At the GGA-PBEsol level, SrPbZr2O6 (space group Amm2) shows a calculated E_g of 3.3 eV.
According to PBE0@PBE, Ga3PAs2 (space group Cc) (+1.5% biaxial strain in the (010) plane) has a calculated E_g of 2.0 eV.
At the PBEsol+D3(BJ) level, CsLiAu2Cl6 (space group I-4m2) (at 4.5 GPa) shows a calculated E_g of 0.0 eV.
At the GGA-PBE level, Al₂TlP₃ (space group I-4m2) shows a calculated E_g of 1.0 eV.